Simulation summary

| formula | symmetry | system | theory | volume [Å³/atom] |
|---|---|---|---|---|
| As2 La2 O2 Pd1 Zn1 | No. 115 | biaxial ε∥ = +1.6%, (110) plane | MACE-MPA-0 (machine-learned potential) | 18.8 |
| Al1 Cu2 Ni1 | No. 123 | - | EAM (force field) | 12.9 |